First-principles data

r2SCAN run on BaCu3O4 in Cmmm, +2.25% uniaxial strain along [001] finished: uniaxial stress (tension positive) = 1.450 GPa
r2SCAN run on Co2MnSn in Fm-3m, no. 225, +2% uniaxial deformation along [110] finished: uniaxial stress (tension positive) = 4.689 GPa